Calculated properties

1. Zn₃Al₂S₅Se (R3, no. 146): hybrid DFT (HSE06) calculated largest spacing between adjacent energy levels near the Fermi level 3.474 eV, calculated HOMO-LUMO energy gap ΔE_HL 3.474 eV
2. MgTiGa2 (P4/mmm), Al substituting for Mg, 1 in 8: DFT (PBEsol) electronic density of states near the Fermi level (within about 0.4 eV) 0.447 states/eV per atom
3. Zr5Te6 (P-3m1), Br substituting for Te (site 3 of 3), 1 in 18: DFT (r2SCAN) substitution energy E_sub 0.22 eV
4. MgSn₃Zn₂O₆ (Cm, no. 8), neutral point defect V(Zn) (site 2 of 2), 24-atom cell, from the pure elements: SG4 (remark: doubtful: it includes the strain energy of another functional's geometry) defect formation energy 3.87 eV
5. Y₅InTe₄ (I4/m, no. 87): optB86b-vdW (remark: doubtful: it includes the strain energy of another functional's geometry) formation energy from the elements -1.23 eV per atom
6. BeZn₃S₄ (I4̄2m, no. 121): PET-OMat-S (machine-learned potential) (remark: without LO-TO splitting) highest-frequency Γ mode without LO–TO splitting 505 cm⁻¹
7. RbO₈ (P4/mmm, no. 123), neutral point defect V(Rb), 36-atom cell: r2SCAN+D3(BJ) mean radial displacement of the defect's first coordination shell (positive outward) -0.024 Å, maximum host-atom displacement 0.064 Å
8. PtNi₄Cu₄ (I4/mmm, no. 139), (100)-oriented surface, 3.8 Å film: MACE-MPA-0 (machine-learned potential) γ_surf 1.89 J m⁻²
9. Cs₃CoCl₅ (I4/mcm, no. 140): PBEsol+DMFT max. long-lived d moment (PM state) 2.874 Bohr magnetons, largest instantaneous d-shell magnetic moment 2.896 Bohr magnetons
10. Rb₂PtTe₂ (C2/m, no. 12): r2SCAN+rVV10 calculated largest spacing between adjacent energy levels near the Fermi level 1.132 eV, calculated HOMO-LUMO energy gap ΔE_HL 1.132 eV
11. GaCl (C2/m, no. 12), isolated sheet, 3 layers: DFT-LDA ionization potential 4.85 eV
12. La2PTe (R3m), (11-20) surface, 12.7 Å film: DFT (r2SCAN) γ_surf 0.97 J m⁻²
13. Cu2SiO3 (Cmc21): DFT (PBEsol) (remark: doubtful: it relaxed to a cell whose proportions differ from the given one's by over 8%) formation energy from the elements -1.48 eV per atom
14. FeAuZn (P4/nmm, no. 129): DFT (PBEsol) cell volume per atom 13.8 Å³/atom
15. FeNi2 (I4/mmm), (110) surface, 3.5 Å film: EAM (force field) γ_surf 1.91 J m⁻²
16. Ta₂AuAl (I4/mmm, no. 139), (100)-oriented surface, 5.8 Å film: DFT (r2SCAN) γ_surf 2.41 J m⁻²
17. ilmenite-type NiTiO₃: hybrid DFT (HSE06) (remark: not the ground state) calculated largest spacing between adjacent energy levels near the Fermi level 4.069 eV, calculated HOMO-LUMO energy gap ΔE_HL 4.069 eV, maximum site-projected spin moment 1.740 Bohr magnetons [expt.: ordered moment 2.25 μB (ilmenite, for Ni)]
18. RuRh₂Pt (I4/mmm, no. 139), point defect Zn(Pt), 20% Zn: BEEF-vdW electronic density of states near the Fermi level (within about 0.4 eV) 1.217 states/eV per atom
19. La₄Se₃S (Pm3̄m, no. 221): DFT-LDA electronic density of states near the Fermi level (within about 0.4 eV) 0.590 states/eV per atom
20. Au₃In₄Sn₂ (I4̄m2, no. 119), (100)-oriented surface, 4.6 Å film: DFT (r2SCAN) E_vac − E_F 4.19 eV
21. Ag4Zn5 (I4/mmm): DFT (PBEsol) (remark: without LO-TO splitting) highest-frequency Γ mode without LO–TO splitting 184 cm⁻¹
22. BaSr₃Cu₄O₆ (P1, no. 1): r2SCANh calculated VBM–CBM gap 3.07 eV
23. KNa₂PO₃S (Cm, no. 8), neutral point defect S(P), 32-atom cell, from the pure elements: DFT (PBEsol) defect formation energy 4.60 eV
24. ScZrFeSiGe (Cm, no. 8): MACE-MPA-0 (machine-learned potential) formation energy from the elements -0.74 eV per atom
25. α-SrSiO₃, point defect Ni(Si) (site 2 of 2), 1 in 6: r2SCAN+rVV10 total spin magnetic moment of the cell 4 Bohr magnetons, maximum site-projected spin moment 2.033 Bohr magnetons
26. NbVO₅ (Pnma, no. 62), point defect Zr(Nb), 1 in 4: DFT (r2SCAN) substitution energy E_sub 0.43 eV
27. MgCd₂Zn₃Te₆ (Pm, no. 6): DFT (PBEsol) calculated largest spacing between adjacent energy levels near the Fermi level 0.952 eV, calculated HOMO-LUMO energy gap ΔE_HL 0.952 eV
28. MgSc2Au4In, (11-20) film, about 12 Å thick ({110} on the underlying cubic axes), with Ga for the outermost In: DFT (r2SCAN) E_vac − E_F 3.98 eV
29. Pb₃Sn₃S₂Se₄ (P3̄m1, no. 164), (101̄0)-oriented surface, 7.3 Å film: DFT (r2SCAN) CBM depth below vacuum 4.13 eV
30. MgSnF₆ (R3̄, no. 148), (112̄0)-oriented surface, 13.3 Å film: OFR2 ionization potential 9.30 eV
31. Ag₂GaAl₆ (C2/m, no. 12), neutral point defect Neᵢ, 27-atom cell, from the pure elements: PET-OMat-S (machine-learned potential) (remark: doubtful: the cell, or its vacuum, may be too small for this result) defect formation energy 3.13 eV
32. MgPb₂S₂Se (I4/mmm, no. 139), point defect P(Se), 1 in 5: hybrid DFT (HSE06) calculated HOMO-LUMO energy gap ΔE_HL 0.000 eV